Calculations on fcc Au(110) on top of α-Ge3N4(10-10) with r²SCAN+rVV10 yield a shortest interfacial contact distance of 2.14 Å and a potential step due to the interface dipole of -0.409 eV. Calculations on hexagonal MoC(11-20) on top of triclinic HfZrO4(101) [baddeleyite (-101)], lattice match 2 with r²SCAN+rVV10 yield a shortest interfacial contact distance of 1.96 Å and a potential step due to the interface dipole of -0.0107 eV. With r²SCAN+rVV10, we obtain for P63/mmc Tm(0001) on R-3m AgScO2(01-12) a shortest interfacial contact distance of 2.09 Å and a potential step due to the interface dipole of -0.582 eV. With r²SCAN+rVV10, we obtain for fcc Al(100) on top of stannite Cu2CdGeTe4(001) a shortest interfacial contact distance of 2.51 Å and a potential step due to the interface dipole of -0.182 eV. With r²SCAN+rVV10, we obtain for C40 TaGe2(0001) on top of hexagonal KSnAs(10-10) a shortest interfacial contact distance of 2.36 Å and a potential step due to the interface dipole of 1.59 eV. With r²SCAN+rVV10, we obtain for β-ThCl4(001) on top of cubic Si(100) a shortest interfacial contact distance of 2.19 Å and a potential step due to the interface dipole of -0.175 eV. With r²SCAN+rVV10, we obtain for cubic PbTiO3(100) on top of cubic Ge(100) a shortest interfacial contact distance of 1.97 Å and a potential step due to the interface dipole of -0.904 eV. Calculations on Heusler Co2FeGa(110) on top of tetragonal ZnSiAs2(110) with r²SCAN+rVV10 yield a shortest interfacial contact distance of 2.32 Å and a potential step due to the interface dipole of 0.358 eV.